DFT results

## low-density a-InGaZnO4 model with ρ = 5.24 g·cm⁻³, O atom (bonded to 2 In and 2 Zn; 3.77 Å from the defect) at interstitial H (charge -1; as a hydroxyl; nearest metals Ga at 2.4 Å, Zn at 2.5 Å, Ga at 3.1 Å, Ga at 3.6 Å and Zn at 3.6 Å)
LAK on r2SCAN geometries results
remark: such values missed their lab check; a learned potential made the glass; it may ionize in a larger cell; metals trap two of the electrons, and in HSE06 such forms are almost never as stable as charge +1; includes a lasting rearrangement of the glass; the sign means little, as η is near 1
C_Q(¹⁷O): 2.18 MHz

## Hf(OH)3-NH2 + HF reaction in water (Hf–N cleavage, cluster model of an oxidized Hf nitride surface), 3 further explicit waters, etchant at 1 mol/L, a path on which the metal first binds the new group
ωB97M-V/SMD//B3LYP-D4 results
remark: this method missed its lab check; includes the metal's uptake of water; the metal may hold too few waters
complexation free energy at 25 °C (reactant complex minus separated reactants): -137.9 kJ mol⁻¹
relative Gibbs energy of TS1 (Hf-F formation, 25 °C, separated reactants taken as zero): -98.7 kJ mol⁻¹
Gibbs energy with respect to the infinitely separated reactants of the intermediate with the bond intact and a new group other than water coordinated to the metal at 25 °C: -177.5 kJ mol⁻¹
ΔG_TS2 relative to the free reactants (Hf-N breaking, T = 25 °C): -118.9 kJ mol⁻¹
ΔG of the product complex vs. separated reactants (25 °C): -169.2 kJ mol⁻¹

## isolated neutral Be–Re diatomic system, lowest electronic state found, spin-unrestricted
scalar-relativistic r2SCAN results
mean-square total spin ⟨S²⟩ at a distance of 1.6 Å: 3.95
mean-square total spin ⟨S²⟩ at a distance of 1.8 Å: 4.07
mean-square total spin ⟨S²⟩ at a distance of 2 Å: 8.81

## clean Pt(111) vs. amorphous SiO2 with 4.1 OH/nm², initial uptake of dichlorobis(cyclopentadienyl)hafnium with no inhibitor, precursor at 10 Pa
transition-state theory on r2SCAN+rVV10 (no better than guessing on published processes) results
remark: this method missed its lab check on sticking probabilities; first steps on ideal surfaces, not a film's selectivity; one patch of a glass that a learned potential made; the reference surface relaxed to a lower form; the slab has a lower form; this approach missed its lab check on selectivity; uptake on Pt(111) may be too high; uptake on SiO2 may be too low
log10 uptake rate on Pt(111) minus log10 uptake rate on SiO2 at 250 °C: 3.0
log10 uptake rate on Pt(111) minus log10 uptake rate on SiO2 at 350 °C: 3.6

## isolated neutral V–Tc diatomic system, lowest electronic state found, head-on collision, by centre-of-mass energy
scalar-relativistic r2SCAN results
remark: not checked against measurements; r2SCAN's free V atom has a configuration that isn't the lowest in CCSD(T); r2SCAN's free Tc atom has a configuration that isn't the lowest in CCSD(T)
distance of closest approach r_0 at E = 1 eV: 1.467 angstrom
distance of closest approach r_0 at E = 3 eV: 1.426 angstrom
distance of closest approach r_0 at E = 10 eV: 1.330 angstrom
distance of closest approach r_0 at E = 30 eV: 1.189 angstrom
distance of closest approach r_0 at E = 100 eV: 0.988 angstrom

## *SiHI → *SiI + *H on the Co/Si-terminated CoSi(100) facet
rev-vdW-DF2 results
remark: not checked against measurements; a bond is so stretched that an adsorbate may be little more than its pieces
reaction energy at infinite separation of the adsorbed species: 0.00 eV

## Si0.5Ge0.5(100)-(2×1), with one Cl on each dimer atom, one impact of a neutral 25 eV Ar atom, incident along the normal, on a line that passes 0.53 Å from Cl 2.0 Å above the top and 1.22 Å from Ge at the top, slab at 0 K, at the moment of the greatest force on the projectile
r2SCAN molecular dynamics results
remark: one trajectory, not a mean
force on the incident particle: 33.5 eV/Å
projectile distance to the closest chlorine atom: 1.61 angstrom
projectile depth d below the host's uppermost atom (d < 0 above it): -3.23 angstrom
kinetic energy of the projectile: 6.99 eV

## wurtzite AlN (P63mc), (B(Al) + Si(Al)) complex, in its lowest form at each charge
HSE06 results
remark: not checked against measurements
minimum principal component of the elastic dipole tensor, charge state +1, Fermi level at the valence band maximum (positive for expansion): -21.1 eV
second-largest principal value of the elastic dipole tensor P_ij at q = +1 with the Fermi level at the valence band edge (positive sign for expansion): -14.7 eV
highest principal component of the elastic dipole tensor, P_max (charge state +1, Fermi level at the valence band maximum, positive for expansion of the host): -7.2 eV

## cleavage of the Si–O bond in the Ga silicate model cluster Si(OH)3-OGa(OH)2(H2O) by aqueous OH⁻, 3 further explicit waters, etchant at 1 mol/L, associative path
PBE0-D3(BJ)/SMD//B3LYP-D4 results
remark: this method missed its lab check; includes the metal's uptake of water; the metal may hold too few waters; forms with a further bridge, which can be much lower, were left out
complexation free energy at 25 °C (reactant complex minus separated reactants): -70.2 kJ mol⁻¹
Gibbs free energy of the first transition state (Si-O bond formation and 2 H transfers) relative to the separated reactants at 25 °C: 32.6 kJ mol⁻¹
ΔG(INT) vs. separated reactants (adduct, 25 °C): -14.9 kJ mol⁻¹
ΔG_TS2 relative to the free reactants (Si-O breaking, T = 25 °C): -7.9 kJ mol⁻¹
ΔG of the product complex vs. separated reactants (25 °C): -57.5 kJ mol⁻¹

## Si substituting for Cu at the coincidence interface of Al-terminated θ-CuAl2(001) with TiN(001), substituting for Cu 2.2 Å from the interface plane, one solute atom per 0.72 nm², matched at 1:4 surface cells, rotated by 0°, TiN strained by 0.3% and 0.3%
r2SCAN results
remark: not checked against measurements; an idealized interface, with no sites tried inside the TiN
segregation energy relative to a substitutional site in bulk CuAl2 (negative = favorable segregation): 0.40 eV

## amorphous indium gallium zinc oxide with an atomic ratio of In:Ga:Zn = 1:3:6, Ga atom (bonded to 5 O at 1.88 to 2.05 Å), defect-free, quenched sample 2
LAK on r2SCAN geometries results
remark: such values missed their lab check; a learned potential made the glass
⁷¹Ga quadrupolar coupling constant C_Q: 17.5 MHz

## Σ27 (115)[1-10] symmetric tilt grain boundary in rock-salt TiN
r2SCAN results
remark: not checked against measurements
excess energy of the grain boundary per unit area: 2.491 J/m2
excess volume per unit interface area: 1.18 angstrom

## short-circuited capacitor of tetragonal P4mm BaTiO3(001) with VN(001) electrodes, 17 cation planes thick, ending in BaO, rock-salt VN strained to fit the film, abrupt single-domain model, at the interface that the polarization points toward
r2SCAN+rVV10 results
remark: not checked against measurements
areal density of Ba(film)–V(electrode) contacts: 31.8 per nm²
minimum distance between Ba in the film and V in the electrode: 3.22 angstrom
average Ba–V contact length (Ba in the film, V in the electrode): 4.01 angstrom
areal density of Ba(film)–N(electrode) contacts: 25.4 per nm²
minimum distance between Ba in the film and N in the electrode: 3.41 angstrom
average Ba–N contact length (Ba in the film, N in the electrode): 3.41 angstrom

## the gas-phase ligand exchange TiI4 + Al(CH3)3 → Ti(CH3)I3 + Al(CH3)2I
r2SCAN-D4//ωB97X-D3(BJ) results
remark: not checked against measurements; one step's saddle wasn't found in DFT
H(TS) − ΣH(isolated starting reactants) at 298 K for step 1 of 2 on the singlet path: 1.1 kJ mol⁻¹

## wurtzite Al0.75Sc0.25N co-doped with Mg (2.08% of cation sites) and Hf (2.08% of cation sites), stress-free, one quasi-random Al34Sc12HfMgN48 cell, single domain
HSE06 results
remark: not checked against measurements
stress-form piezoelectric constant (e33): 2.28 C/m²
stress-form piezoelectric constant (e31): -0.70 C/m²
stress-form piezoelectric constant (e15): -0.27 C/m²
e31,eff of a substrate-clamped thin film: -1.94 C/m²

## α-TeO2 (P41212), Ga on Te's site
r2SCAN with HSE06 band edges results
remark: a further charge may be stable
highest stable defect charge state: -1 e